{"compound": "Ta6W5Ru", "space_group": "Immm", "method": "PET-OMat-S (machine-learned potential)", "volume [Å³/atom]": 16.9}
{"compound": "SiPb", "space_group": "I-4m2", "method": "r2SCAN", "density [g/cm³]": 8.072, "mean distance to the nearest neighbour [Å]": 2.881, "lattice constant a [Å]": 5.542, "lattice constant c [Å]": 3.152, "mean distance from the Pb site to its 6 nearest neighbours [Å]": 2.971}
{"compound": "MgHg2Pb2Te5", "space_group": "Imm2", "method": "HSE06", "computed band gap [eV]": 1.12}
{"compound": "ordered Ba0.5Sr0.5Si2", "space_group": "P2/m", "method": "SevenNet-0 (machine-learned potential)", "shear modulus (Hill average) [GPa]": 12.67, "Young's modulus (Hill average) [GPa]": 35.06, "Poisson's ratio (Hill average)": 0.384, "longitudinal speed of sound in a polycrystal [km/s]": 4.205, "transverse speed of sound in a polycrystal [km/s]": 1.827, "elastic Debye temperature [K]": 211.3}
{"compound": "AlSiO3", "space_group": "P-31m", "system": "ε_biax = +1.5% in the (0001) plane, all other strains zero", "method": "QSGW", "computed band gap [eV]": 8.93}
{"compound": "In6TeSe2S3", "space_group": "P3m1", "system": "[11-20] axis strained uniaxially by -1%", "method": "HSE06+D3", "computed smallest direct gap [eV]": 0.680, "energy relative to the unstrained cell [meV/atom]": 0.590, "uniaxial stress, positive in tension [GPa]": -0.610}
{"compound": "TiMnFe4", "space_group": "F-43m", "method": "PET-OMat-S (machine-learned potential)", "energy of formation [eV/atom]": -0.11}
{"compound": "Hf5Al2C3", "space_group": "R-3m", "method": "LAK", "computed band gap [eV]": 0.00}
{"compound": "LaRu2FeO6", "space_group": "R3", "method": "r2SCAN", "reflectance at 589 nm [%]": 23.99, "refractive index at 589 nm": 2.471, "extinction coefficient at 589 nm": 0.978, "refractive index at 193 nm": 2.023, "extinction coefficient at 193 nm": 1.385}
{"compound": "Hg4SnS5", "space_group": "R-3m", "method": "r2SCAN", "volume [Å³/atom]": 21.7}
{"compound": "KNi2S2", "space_group": "I4/mmm", "method": "WC", "density of states within about 0.2 eV of the Fermi level [states/eV per atom]": 1.158}
{"compound": "SrB2PbO6", "space_group": "R-3", "system": "(0001) biaxial strain, ε = +3%", "method": "PBEsol", "energy relative to the unstrained cell [meV/atom]": 12.32, "mean in-plane stress, positive in tension [GPa]": 5.360}
{"compound": "TaSiC2", "space_group": "P3m1", "system": "(0001) biaxial strain, ε = -1.6%", "method": "r2SCAN", "density of states within about 0.4 eV of the Fermi level [states/eV per atom]": 0.313, "energy relative to the unstrained cell [meV/atom]": 9.092, "mean in-plane stress, positive in tension [GPa]": -7.476}
{"compound": "PdNi5", "space_group": "P-62m", "method": "PET-OMat-S (machine-learned potential)", "volume [Å³/atom]": 11.6}
{"compound": "NaMoGa2F6", "space_group": "Fm-3m", "method": "PBEsol", "energy of formation [eV/atom]": -1.98}
{"compound": "Sb2TeO6", "space_group": "Ccce", "method": "SevenNet-l3i5 (machine-learned potential)", "lowest optical phonon at the zone centre (negative if imaginary) [cm⁻¹]": -154.5}